Simulation summary

1. Al7Ga24BiN32 (space group P1), no spin: r2SCANh calculated band gap E_g 2.04 eV
2. Sn2CoDy (space group P4/nmm): r2SCAN+rVV10 (remark: 4f moments left out) net magnetic moment μ 0.00 μ_B/atom